revTPSS predicts that Mo1 Ru1 (space group Pm-3m, no. 221) has a formation energy of 0.35 eV/atom. HSE06 predicts that As1 Ca1 Pt1 (space group P-6m2, no. 187) (remark: doubtful) has a mean Fermi velocity of 7.903 10⁵ m/s. HSE06 gives Ag2 Ga2 La1 Sr1 (space group P-3m1, no. 164) (remark: doubtful: it relaxed to a cell whose proportions differ from the given one's by over 8%) a density of states within about 0.2 eV of the Fermi level of 0.675 states/eV per atom, a shear modulus (Hill average) of 19.77 GPa, a Young's modulus (Hill average) of 51.79 GPa, an elastic constant C11 of 90.94 GPa, an elastic constant C12 of 44.11 GPa and an elastic constant C13 of 26.09 GPa. PBEsol gives Ge2 Hf1 Si4 Ta2 (space group C222, no. 21) a bulk modulus of 171 GPa. r2SCAN predicts that In1 N1 Ti3 (space group Pmmm, no. 47) has a volume of 15.0 Å³/atom. PBEsol predicts that As1 F5 O1 Rb2 (space group I4mm, no. 107) (+1% biaxial (110) strain at constant perpendicular cell length) has a lowest optical phonon at the zone centre (negative if imaginary) of 36.07 cm⁻¹, a mean electronic relative permittivity of 2.106 and a long-wavelength refractive index (mean over directions) of 1.451. PBEsol gives As1 Nb1 S1 (space group Immm, no. 71) a lowest optical phonon at the zone centre (negative if imaginary) of -48.69 cm⁻¹. AM05 predicts that TiIrRhGa (space group I-4m2) has a formation energy of -0.86 eV/atom.